First-principles data

Y$_2$N (#166) by r2SCAN+rVV10 -> absorption cross section per unit volume of a small sphere in water from 400 to 700 nm 26 μm²/μm³, absorption cross section per unit volume of a small sphere in water from 700 to 1350 nm 8.6 μm²/μm³
Ga$_6$Sc$_5$Ca (#12) by r²SCAN -> absorption cross section per unit volume of a small sphere in water from 400 to 700 nm 13 μm²/μm³, absorption cross section per unit volume of a small sphere in water from 700 to 1350 nm 4.5 μm²/μm³